Crystal; Space group; Case; Functional; Result
Cd2 Mg2 Se1 Te3; C2, No. 5; biaxial ε∥ = -1.5%, (001) plane; PBEsol; "longest distance from Se to its first shell of neighbours 2.659 Å; strain normal to the (001) plane 1.784 %"
S7 Se1 Sn4; Cm, No. 8; [001] axis strained uniaxially by +1%; PBE+D3(BJ); "longest distance from Se to its first shell of neighbours 2.710 Å; mean transverse strain -0.284 %"
W3MoSe8; Pmm2; at 1.5 GPa; PBE+D3(BJ); "longest distance from Se to its first shell of neighbours 2.531 Å; change in volume -2.625 %"
Mg3 S1 Se7 Zn5; Pm, No. 6; biaxial ε∥ = -1.5%, (010) plane; PBE; "longest distance from Se to its first shell of neighbours 2.581 Å; strain normal to the (010) plane 1.226 %"
Cd2 O8 S1 Se1; Amm2, No. 38; -; PBE; longest distance from Se to its first shell of neighbours 1.696 Å
In6 Se7; P21/m, No. 11; [100] axis strained uniaxially by +1%; r2SCAN; "longest distance from Se to its first shell of neighbours 3.155 Å; mean transverse strain -0.296 %"
Ge2 Se3 Sn1; Cm, No. 8; biaxial ε∥ = +0.8%, (001) plane; PBE; "longest distance from Se to its first shell of neighbours 3.208 Å; strain normal to the (001) plane -0.834 %"
copper silver selenide; Cmcm, No. 63; -; r2SCAN; longest distance from Se to its first shell of neighbours 2.558 Å
Sb2 Se5 Sn2; Cm, No. 8; biaxial ε∥ = +1.6%, (001) plane; PBEsol; "longest distance from Se to its first shell of neighbours 3.178 Å; strain normal to the (001) plane -0.973 %"
Mo3 Se1 Te7 W1; Pm, No. 6; [100] axis strained uniaxially by -0.5%; PBE+D3(BJ); "longest distance from Se to its first shell of neighbours 2.664 Å; mean transverse strain 0.190 %"
Hf1 Se8 Ti2 Zr1; Pmm2, No. 25; biaxial ε∥ = -1%, (001) plane; PBEsol; "longest distance from Se to its first shell of neighbours 2.704 Å; strain normal to the (001) plane 0.574 %"
ZnGa2Se4; Ama2; -0.5% biaxial strain in the (001) plane; PBEsol; "longest distance from Se to its first shell of neighbours 2.489 Å; strain normal to the (001) plane 0.485 %"
Pb1 S1 Se1 Sn1; Amm2, No. 38; [100] axis strained uniaxially by -2%; r2SCAN+rVV10; "longest distance from Se to its first shell of neighbours 2.988 Å; mean transverse strain 0.644 %"
Cd2SeS; Pmn21; +1.5% biaxial strain in the (001) plane; PBE; "longest distance from Se to its first shell of neighbours 2.691 Å; strain normal to the (001) plane -2.135 %"
Mg6 Se8 Sn1 Zn1; C2/m, No. 12; biaxial ε∥ = -2%, (001) plane; PBE; "longest distance from Se to its first shell of neighbours 2.895 Å; strain normal to the (001) plane 1.370 %"
Hg1 Se1 Te1 Zn1; Pmm2, No. 25; biaxial ε∥ = -0.5%, (100) plane; PBE; "longest distance from Se to its first shell of neighbours 2.719 Å; strain normal to the (100) plane 0.413 %"
Ge6 Se7 Sn2 Te1; Pm, No. 6; biaxial ε∥ = -1.5%, (001) plane; r2SCAN; "longest distance from Se to its first shell of neighbours 3.318 Å; strain normal to the (001) plane 2.847 %"
SnHgSeTe; Pmm2; -; r2SCAN; longest distance from Se to its first shell of neighbours 2.885 Å
CFTSe; Fmm2, No. 42; -; PBE; longest distance from Se to its first shell of neighbours 2.670 Å
Pb4 S2 Se1 Te1; Cmmm, No. 65; -; PBEsol; longest distance from Se to its first shell of neighbours 2.991 Å
Cd3 Se1 Te2; Imm2, No. 44; biaxial ε∥ = -1.5%, (010) plane; r2SCAN; "longest distance from Se to its first shell of neighbours 2.675 Å; strain normal to the (010) plane 1.472 %"
NbW3Se8; Imm2; +2% biaxial strain in the (010) plane; PBE+D3(BJ); "longest distance from Se to its first shell of neighbours 2.600 Å; strain normal to the (010) plane -0.710 %"
Al2SeS; Pmn21; -0.8% uniaxial strain along [100]; PBE; "longest distance from Se to its first shell of neighbours 2.466 Å; mean transverse strain 0.167 %"
S2 Se1 Sn4 Te1; Pm, No. 6; biaxial ε∥ = -1.5%, (001) plane; rev-vdW-DF2; "longest distance from Se to its first shell of neighbours 2.850 Å; strain normal to the (001) plane 0.647 %"